| compound | case | method | remark | initial-state In 1s binding-energy shift (relative to its element's mean in the defect-free film) [eV] | initial-state In 1s binding-energy shift (relative to the same atom without the defect) [eV] |
|---|---|---|---|---|---|
| amorphous In-Ga oxide (In:Ga = 3:1) | In atom (neighbours O at 2.11, 2.13, 2.14, 2.18, 2.22 and 2.28 Å; nearest metal In at 3.16 Å; 2.71 Å from the defect) at interstitial H (charge +1; as a hydroxyl; nearest metals In at 2.4 Å, Ga at 2.7 Å, In at 2.7 Å, In at 2.8 Å and In at 2.9 Å) | r²SCAN | not checked against measurements; a learned potential made the glass; without the cell's charged background, about 0.2 eV higher per unit of positive charge; with the core hole its sign may differ | -0.13 | 0.39 |
| amorphous InGaZnO_x (In/Ga/Zn molar ratio 4/2/3) | In atom (bonded to 5 O; 3.76 Å from the defect) at an O vacancy holding one H (charge +1; as H on metal; the missing O was bonded to 3 In; nearest metals In at 2.0 Å, In at 2.5 Å, Zn at 2.8 Å, In at 2.9 Å and In at 3.3 Å) | r²SCAN | not checked against measurements; a learned potential made the glass; without the cell's charged background, about 0.2 eV higher per unit of positive charge; with the core hole its sign may differ | 0.24 | 0.11 |
| amorphous In-Zn-O with In:Zn = 5:1 | In atom (bonded to 5 O; to 6 O without the defect; 3.93 Å from the defect) at interstitial H (charge -1; as a hydroxyl; nearest metals In at 2.5 Å, In at 2.6 Å, In at 2.6 Å, In at 2.7 Å and In at 3.0 Å) | r²SCAN | not checked against measurements; a learned potential made the glass; it may ionize in a larger cell; metals trap two of the electrons, and in HSE06 such forms are almost never as stable as charge +1; includes a lasting rearrangement of the glass; without the cell's charged background, about 0.2 eV higher per unit of positive charge; with the core hole its sign may differ | 0.07 | 0.53 |
| amorphous In-Zn oxide (In:Zn = 2:1) | In atom (bonded to 4 O and 1 H; to 5 O without the defect; 1.82 Å from the defect) at interstitial H (charge -1; as H on metal; nearest metals Zn at 1.7 Å, In at 1.8 Å, Zn at 3.0 Å, In at 3.2 Å and In at 3.3 Å) | r²SCAN | not checked against measurements; a learned potential made the glass; usually not the lowest form at this charge; without the cell's charged background, about 0.2 eV higher per unit of positive charge; with the core hole its sign may differ | 0.46 | -0.02 |
| amorphous InGaZnO4 of low density (5.24 g/cm³) | In atom (bonded to 5 O; to 6 O without the defect; 3.66 Å from the defect) at interstitial H (charge -1; as a hydroxyl; nearest metals Zn at 2.5 Å, In at 2.5 Å, In at 2.6 Å, Zn at 2.6 Å and In at 3.6 Å) | r²SCAN | not checked against measurements; a learned potential made the glass; metals trap two of the electrons, and in HSE06 such forms are almost never as stable as charge +1; includes a lasting rearrangement of the glass; without the cell's charged background, about 0.2 eV higher per unit of positive charge; with the core hole its sign may differ | -0.18 | 0.28 |
| amorphous InGaZnO_x (In/Ga/Zn molar ratio 3/1/1) | In atom (bonded to 5 O; 3.54 Å from the defect) at an O vacancy (charge 0; the missing O was bonded to 2 In and 1 Zn; nearest metals In at 1.3 Å, In at 2.2 Å, Zn at 2.8 Å, Ga at 3.2 Å and In at 3.5 Å) | r²SCAN | not checked against measurements; a learned potential made the glass; includes a lasting rearrangement of the glass; with the core hole its sign may differ | -0.27 | -0.15 |
| amorphous InGaZnO_x (In/Ga/Zn molar ratio 3/1/2) | In atom (bonded to 6 O; 2.63 Å from the defect) at an O vacancy (charge +2; the missing O was bonded to 3 In and 1 Zn; nearest metals Zn at 1.9 Å, In at 2.3 Å, In at 2.4 Å, In at 2.6 Å and In at 3.4 Å) | r²SCAN | not checked against measurements; a learned potential made the glass; includes a lasting rearrangement of the glass; without the cell's charged background, about 0.2 eV higher per unit of positive charge; with the core hole its sign may differ | -0.36 | -0.38 |
| amorphous InGaZnO_x (In/Ga/Zn molar ratio 5/1/6) | In atom (bonded to 5 O and 1 H; to 5 O without the defect; 1.96 Å from the defect) at interstitial H (charge -1; as H on metal; nearest metals Zn at 1.7 Å, In at 2.0 Å, In at 2.8 Å, In at 3.0 Å and Zn at 3.1 Å) | r²SCAN | not checked against measurements; a learned potential made the glass; usually not the lowest form at this charge; without the cell's charged background, about 0.2 eV higher per unit of positive charge; with the core hole its sign may differ | 0.11 | -0.04 |
| amorphous In-Zn-O with In:Zn = 1:1 | In atom (neighbours O at 2.01, 2.08, 2.27 and 2.28 Å; H at 1.87 Å; nearest metal Zn at 2.99 Å; 1.87 Å from the defect) at an O vacancy holding one H (charge +1; as H on metal; the missing O was bonded to 4 In; nearest metals In at 2.1 Å, In at 2.2 Å, In at 2.2 Å, In at 2.4 Å and Zn at 3.5 Å) | r²SCAN | not checked against measurements; a learned potential made the glass; without the cell's charged background, about 0.2 eV higher per unit of positive charge; with the core hole its sign may differ | 0.35 | 0.29 |
| amorphous In-Ga-Zn oxide (In:Ga:Zn = 1:3:6) | In atom (bonded to 6 O; 3.62 Å from the defect) at an O vacancy (charge 0; the missing O was bonded to 4 Zn; nearest metals Zn at 1.6 Å, Zn at 1.7 Å, Zn at 1.8 Å, Zn at 1.9 Å and Zn at 2.7 Å) | r²SCAN | not checked against measurements; a learned potential made the glass; with the core hole its sign may differ | -0.31 | 0.03 |
| amorphous In-Ga-O with In:Ga = 1:1 | In atom (bonded to 5 O; 3.35 Å from the defect) at interstitial H (charge +1; as a hydroxyl; nearest metals In at 2.7 Å, In at 2.7 Å, In at 2.9 Å, Ga at 2.9 Å and In at 3.0 Å) | r²SCAN | not checked against measurements; a learned potential made the glass; without the cell's charged background, about 0.2 eV higher per unit of positive charge; with the core hole its sign may differ | -0.13 | -0.04 |
| amorphous In-Zn-O with In:Zn = 1:2 | In atom (bonded to 6 O; 3.80 Å from the defect) at an O vacancy (charge 0; the missing O was bonded to 4 In; nearest metals In at 1.7 Å, In at 1.8 Å, In at 2.5 Å, Zn at 2.9 Å and In at 2.9 Å) | r²SCAN | not checked against measurements; a learned potential made the glass; includes a lasting rearrangement of the glass; with the core hole its sign may differ | 0.12 | 0.18 |
| amorphous InGaZnO_x (In/Ga/Zn molar ratio 2/1/1) | In atom (bonded to 6 O; 3.69 Å from the defect) at an O vacancy (charge 0; the missing O was bonded to 2 In, 1 Ga and 1 Zn; nearest metals Zn at 1.4 Å, In at 2.3 Å, In at 2.4 Å, Ga at 2.4 Å and Zn at 3.5 Å) | r²SCAN | not checked against measurements; a learned potential made the glass; it may ionize in a larger cell; with the core hole its sign may differ | -0.08 | 0.21 |
| amorphous In-Ga-Zn oxide (In:Ga:Zn = 4:1:1) | In atom (with a share of the trapped electrons; neighbours O at 2.13, 2.14, 2.18 and 2.49 Å; nearest metal In at 2.82 Å; 5.17 Å from the defect) at interstitial H (charge -1; as a hydroxyl; nearest metals In at 2.4 Å, Zn at 2.5 Å, In at 2.5 Å, In at 2.8 Å and In at 2.9 Å) | r²SCAN | not checked against measurements; a learned potential made the glass; metals trap two of the electrons, and in HSE06 such forms are almost never as stable as charge +1; includes a lasting rearrangement of the glass; without the cell's charged background, about 0.2 eV higher per unit of positive charge; with the core hole its sign may differ | 0.29 | 0.02 |
| amorphous InGaZnO_x (In/Ga/Zn molar ratio 2/2/1) | In atom (bonded to 5 O; to 6 O without the defect; 3.18 Å from the defect) at interstitial H (charge -1; as H on metal; nearest metals Ga at 1.7 Å, Zn at 1.7 Å, In at 3.0 Å, Ga at 3.0 Å and In at 3.2 Å) | r²SCAN | not checked against measurements; a learned potential made the glass; usually not the lowest form at this charge; includes a lasting rearrangement of the glass; without the cell's charged background, about 0.2 eV higher per unit of positive charge; with the core hole its sign may differ | 0.10 | 0.39 |
| amorphous In-Ga-Zn oxide (In:Ga:Zn = 10:1:1) | In atom (bonded to 5 O; 2.62 Å from the defect) at interstitial H (charge +1; as a hydroxyl; nearest metals In at 2.6 Å, In at 2.6 Å, In at 3.0 Å, In at 3.1 Å and In at 3.2 Å) | r²SCAN | not checked against measurements; a learned potential made the glass; includes a lasting rearrangement of the glass; without the cell's charged background, about 0.2 eV higher per unit of positive charge; with the core hole its sign may differ | -0.20 | -0.16 |